β-Si$_3$N$_4$(0001) with 6.0 NH$_2$/nm² and 6.0 NH/nm², band of the Mo-N stretch of N bonded to two C and Mo (mixed with the skeletal bend at C bonded to three C and N; the lower in wavenumber of 2 such; one mode per cell) at the reacting site after the step N-H* + Mo(NtBu)2(NMe2)2 → N-Mo(NtBu)2(NMe2)* + HNMe2, 1.5 nm² cell
functional: PBEsol
remark: not checked against measurements; the product may have lower forms; less sure, as it couples to atoms that were held; rough, from few k-points
absolute IR intensity A per cell (E ∥ surface, both directions summed): 2.6 km/mol

α-cristobalite SiO$_2$(101) slab bearing 4.9 single silanols (≡Si-OH) per square nanometer of surface, band of the O-H stretch of OH bonded to Y (one mode per cell) at the reacting site before the step Y-O-H* + HfCl4 → Y-O-HfCl3* + HCl (earlier: YCp3 binds at O-H and loses Cp as CpH, then H2O replaces the grafted group's Cp with OH, releasing CpH (twice)), 1.6 nm² cell
functional: PBEsol
remark: not checked against measurements; one OH had gained or lost an atom beforehand, which the equation doesn't show
infrared intensity per cell for polarization perpendicular to the surface: 86 km/mol

clean, 2×1-reconstructed (001) face of silicon, band of the symmetric stretch of H bonded to Ge and Si (one mode per cell) at the reacting site after the step Ge2H6(g) → Ge2H5* + H* (at neighbouring atoms of two dimers in one row (bare Si and bare Ge)), 2.4 nm² cell
functional: rev-vdW-DF2
remark: not checked against measurements; the product may have lower forms
infrared intensity per cell for polarization perpendicular to the surface: 0.0 km/mol

amorphous InGaZnO4 with 6.9 OH per nm², band of the bend of OH bonded to two Zn (mixed with the bend of OH bonded to Ga; the higher in wavenumber of 2 such; one mode per cell) at the reacting site after the step O-HfCl3* + H2O → O-HfCl2(OH)* + HCl (earlier: HfCl4 binds at O-H and loses Cl as HCl), 1.2 nm² cell
functional: PBEsol
remark: not checked against measurements; one small patch, and a learned potential made the glass; other bonds also changed, which the equation doesn't show; the product may have lower forms
infrared intensity per cell for polarization perpendicular to the surface: 0.3 km/mol

uncovered (110) face of molybdenum, band of the bend of CH bonded to two C and Mo (the 3rd highest in wavenumber of 3 such; 2 modes per cell) at the reacting site after the step C5H5* → C5H4* + H* (earlier: Cp is adsorbed alone), 1.1 nm² cell
functional: rev-vdW-DF2
remark: not checked against measurements; the product may have lower forms
infrared intensity per cell for polarization perpendicular to the surface: 15 km/mol

hydroxylated m-HfO$_2$(-111) with 2.3 terminal and 2.3 bridging OH groups per nm², band of the bend of OH bonded to two Hf (the higher in wavenumber of 2 such; one mode per cell) at the reacting site after the step O-H* + MoF6 → O-MoF5* + HF, 1.3 nm² cell
functional: PBEsol
remark: not checked against measurements; other bonds also changed, which the equation doesn't show; the product may have lower forms; rough, from few k-points
absolute IR intensity A per cell (E ∥ surface, both directions summed): 94 km/mol

uncovered (111) face of silver, band of the rock of CH3 bonded to Si (the highest in wavenumber of 3 such; 3 modes per cell) at the reacting site after the step SiMe3(NMe2) → SiMe3* + NMe2*, 1.2 nm² cell
functional: r2SCAN+rVV10
remark: not checked against measurements; the product may have lower forms
infrared intensity per cell for polarization perpendicular to the surface: 61 km/mol